Simulation summary

At the DFT (PBEsol) level, monoclinic Li3Co2VO6 (space group C2/m) (-3% axial strain along [010] at fixed cross-section) shows a magnetic moment of 0.2 μB per atom.

At the DFT (PBE) level, MnGa2GeO6 (space group P-6m2) shows a magnetic moment of 0.4 μB per atom.

At the rSCAN level, monoclinic VPtS4 (space group P2/m) shows a magnetic moment of 0.2 μB per atom.

At the DFT (PBE) level, tetragonal Sr3FeWO7 (space group I4mm) (applied [001]–[110] shear of +3.6%) shows a magnetic moment of 0.3 μB per atom.

According to PBE+U, tetragonal EuInGa2 (space group I4_1/amd) has a magnetic moment of 1.8 μB per atom.

According to DFT (PBEsol), monoclinic Co2Ni3Cu2 (space group Cm) has a magnetic moment of 0.7 μB per atom.

According to DFT (LDA), orthorhombic FePt2Ni9 (space group Cmmm) has a magnetic moment of 0.8 μB per atom.

According to PBE+U, monoclinic RbMnSO4 (space group P2_1/c) has a magnetic moment of 0.0 μB per atom.